DFT results

According to DD-PBE0 on HSE06 geometries, the Y-Cl pair (Y_Zr–Cl_O) in monoclinic zirconia (space group P21/c) (charge +1, spin 1/2, on the O site with 3 Zr at a mean 2.09 Å, about C1 symmetry, nucleus: Zr with 7 O at 2.04 to 2.28 Å, 2.21 Å from the atom with the most spin) (remark: this charge is never the stable one) has a CQ(⁹¹Zr) of 22.4 MHz and a Voronoi spin population of the atom of -0.012 electrons. According to r²SCAN on HSE06 geometries, the vacancy-Sc pair (v_O–Sc_Hf) in ordered Hf0.5Zr0.5O2 (space group Pc) (polar orthorhombic phase, Hf and Zr in alternate (001) planes, charge +2, spin 1/2, on the O site with 2 Hf and 1 Zr at a mean 2.11 Å, about C1 symmetry, nucleus: Zr with 7 O at 2.09 to 2.22 Å, 2.17 Å from the atom with the most spin) has a CQ(⁹¹Zr) of 13.0 MHz and a Voronoi spin population of the atom of -0.013 electrons.